First-principles data

r2SCAN+SOC run on LaCuSnSe2S (space group Cmcm) finished: spin splitting of the valence band = 0.00 meV, valence-band spin-splitting coefficient α = 0.00 eV Å, SOC-induced conduction-band spin splitting = 0.00 meV, conduction-band spin-splitting constant α = 0.00 eV Å
r2SCAN+SOC run on GeAsP (space group P2_1) finished: spin splitting of the valence band = 17 meV, SOC-induced conduction-band spin splitting = 29 meV